Q: What does GGA-PBEsol give for L1₂-ordered AgPt3?
A: The formation energy per atom is 0.03 eV per atom.

Q: What does PET-MAD-S 1.6 (machine-learned potential) give for intermetallic SrPdAuSn2 (P4/nmm)?
A: The formation energy per atom is -0.66 eV per atom.

Task: estimate the r2SCAN meta-GGA result for K2AuIBr4 (C2/m).
Answer: formation energy per atom -1.18 eV per atom

Q: What does PET-OMat-S (machine-learned potential) give for SnZnCSe (I2_12_12_1)?
A: The formation energy per atom is 0.26 eV per atom.

Task: estimate the MACE-MPA-0 (machine-learned potential) result for Cd6SSe2Te3 (Cm).
Answer: formation energy per atom -0.54 eV per atom

Task: estimate the SOGGA result for LaRu (P63/mmc) (remark: doubtful: it includes the strain energy of another functional's geometry).
Answer: formation energy per atom -0.02 eV per atom

Task: estimate the SevenNet-0 (machine-learned potential) result for intermetallic Co2AuCuSn4 (P-3m1).
Answer: formation energy per atom -0.10 eV per atom

Task: estimate the SCAN result for GeSbF5 (P1) (remark: doubtful: it includes the strain energy of another functional's geometry).
Answer: formation energy per atom -2.33 eV per atom

Q: What does r2SCAN meta-GGA give for HfTi2C3 (hafnium titanium carbide) (I4/mmm)?
A: The formation energy per atom is -1.02 eV per atom.

Q: What does GGA-PBEsol give for Sr4LiB3N6 (Im-3m)?
A: The formation energy per atom is -1.17 eV per atom.

Task: estimate the r²SCAN+rVV10 result for Mn2AlSi (manganese aluminum silicide) (I4/mmm).
Answer: formation energy per atom -0.34 eV per atom

Measurements on CoAl3 (phase not stated) find a formation enthalpy of -36.4 kcal/mol (298 K).
Q: What does rVV10 give for CoAl3 (P63/mmc) (remark: doubtful: it includes the strain energy of another functional's geometry)?
A: The formation energy per atom is -0.38 eV per atom.

Task: estimate the PET-OMat-S (machine-learned potential) result for Ti2W2CoPt3Si8 (C2/m).
Answer: formation energy per atom -0.39 eV per atom

Task: estimate the DFT-LDA result for Ta3Al2C (tantalum aluminum carbide) (P4_132).
Answer: formation energy per atom -0.48 eV per atom

Q: What does r²SCAN+rVV10 give for La3Bi2Te (P-3m1)?
A: The formation energy per atom is -1.50 eV per atom.

Task: estimate the GGA-PBEsol result for Cd3O2Cl2 (P2_1/c).
Answer: formation energy per atom -1.10 eV per atom

Q: What does r²SCAN+D4+SOC give for BaSI (C2/m) (remark: doubtful: it includes the strain energy of another functional's geometry)?
A: The formation energy per atom is -2.01 eV per atom.

Task: estimate the PET-OMat-S (machine-learned potential) result for ZnIn2Se3S (Cm).
Answer: formation energy per atom -0.61 eV per atom

Q: What does AM05 give for TiRb2Br4I2 (C2/m) (remark: doubtful: it includes the strain energy of another functional's geometry)?
A: The formation energy per atom is -1.59 eV per atom.

Q: What does SCAN+rVV10 give for ordered K0.5Na0.5C (Pnma) (remark: doubtful: it includes the strain energy of another functional's geometry)?
A: The formation energy per atom is 0.08 eV per atom.

Task: estimate the WC result for ordered Rb0.75K0.25CO (Amm2) (remark: doubtful: it includes the strain energy of another functional's geometry).
Answer: formation energy per atom -0.83 eV per atom

Q: What does r²SCAN+rVV10 give for intermetallic Y5Ru4Ni (P4/mmm)?
A: The formation energy per atom is -0.33 eV per atom.

Q: What does rev-vdW-DF2 give for Sn2Al2Si2O11 (P-1)?
A: The formation energy per atom is -2.43 eV per atom.

Task: estimate the r2SCAN meta-GGA result for intermetallic Sr2Ag3GaAl4 (P-4m2).
Answer: formation energy per atom -0.30 eV per atom